formula  symmetry  system  functional  result
trigonal GaAl2N3  P3m1  -  GGA-PBEsol  average ε∞ 5.058
tetragonal Ba2PbO4  I4/mmm  on the lattice of Ba2SnO4  GGA-PBE  average ε∞ 5.076; n∞ (orientational average) 2.253